First-principles data

CH6F6N3As in R-3m, No. 166, pressure: 4.5 GPa by r²SCAN+D3(BJ) (remark: doubtful: two programs disagree under rVV10) → calculated energy gap 3.8 eV
C4H4Cl2HgN2O in P21/c, at 6 GPa by DSH+SOC → calculated energy gap 4.7 eV
AuSnBi in F-43m, No. 216 by HSE06 hybrid DFT → calculated energy gap 0.0 eV
AgGaS2 in P3m1, No. 156 by r2SCAN meta-GGA → calculated energy gap 1.2 eV; vs experiment: AgGaS2 (I-42d): band gap 2.6 eV
CrAsSe4 in C2/m, No. 12, all spins aligned parallel by HSEsol → calculated energy gap 0.0 eV
LiZn2GaS4 in I-42m, No. 121, (100)-plane biaxial strain: -0.8% by r2SCAN meta-GGA → calculated energy gap 3.1 eV
Ti2TaS6 in C2/m, No. 12 by HSE06 hybrid DFT → calculated energy gap 0.0 eV
BaScAuTe3 in Cmcm, No. 63, (001)-plane biaxial strain: -2.4% by AK13 → calculated energy gap 0.9 eV
BNH2 in P43212, at 1 GPa by HISS → calculated energy gap 6.7 eV
Ti4TaCrSi4 in P3m1, No. 156 by HSE06 hybrid DFT → calculated energy gap 0.0 eV
YAsTe in Pnma, +1.5% shear strain between [001] and [100] by r2SCAN meta-GGA → calculated energy gap 0.0 eV
Zr3SSe5 in Cm by r²SCAN+rVV10 → calculated energy gap 0.7 eV
RuCoSi4 in R-3m, No. 166, pressure: 10 GPa by AM05 → calculated energy gap 0.0 eV
LaCoH5 in Immm, at 8 GPa by HSEsol → calculated energy gap 0.0 eV
Y4Al5Zn in Amm2, No. 38, uniaxial strain ε = -0.5% along [100] by HSE06 hybrid DFT → calculated energy gap 0.0 eV
Ti4PbC2Se in P-6m2 by v2-sregTM → calculated energy gap 0.0 eV
Co4PtRh3 in R3m, No. 160, cell parameters taken from Co4PtMn3 by DFT (PBEsol) → calculated energy gap 0.0 eV
Mo2VSe2Te4 in P3m1, No. 156, (0001)-plane biaxial strain: +1% by HSE06 hybrid DFT → calculated energy gap 0.0 eV
zinc-blende ZnPo by B3PW91 → calculated energy gap 0.7 eV
CdIn4Sb4Se in R3m, No. 160 by HSEsol → calculated energy gap 0.2 eV
Y3Si2C2 in I4/mmm, No. 139 by HSE06 hybrid DFT → calculated energy gap 0.0 eV
Au5Cu3 in I4mm, No. 107, pressure: 2 GPa by HSE03 → calculated energy gap 0.0 eV
Ba2SrWO6 in C2/m, No. 12 by r²SCAN0 → calculated energy gap 5.4 eV
Pt10CuNi in P2/m by HSE06 hybrid DFT → calculated energy gap 0.0 eV